First-principles data

Crystal & Symmetry & Theory & Result & measured \\
\hline
SnSi$_5$ & Cmc2$_1$ & PBE & density 2.971 g/cm³; mean distance to the nearest neighbour 2.398 Å; lattice constant a 3.979 Å; lattice constant b 11.10 Å; lattice constant c 13.11 Å; mean distance from the Sn site to its 4 nearest neighbours 2.577 Å & - \\
SnS & P6$_3$/mmc & rVV10 & density 4.814 g/cm³; mean distance to the nearest neighbour 2.970 Å; lattice constant a 4.049 Å; lattice constant c 7.326 Å; shortest distance from Sn to another atom 2.970 Å & SnS (Pnma): density = 5.08 g/cm³ (288 to 298 K) \\
CrIr$_3$ & Pm$\bar{3}$m & PBE & density 18.79 g/cm³; mean distance to the nearest neighbour 2.698 Å; lattice constant a 3.815 Å; mean distance from the Cr site to its 12 nearest neighbours 2.698 Å & a = 3.801 Å (α', ordered Cu3Au type) \\
BaSrBi$_2$Sb$_2$ & Cm & PBE & density 6.547 g/cm³; mean distance to the nearest neighbour 3.269 Å; lattice constant a 10.18 Å; lattice constant b 4.447 Å; lattice constant c 10.21 Å; β of the conventional cell 103.3 ° & - \\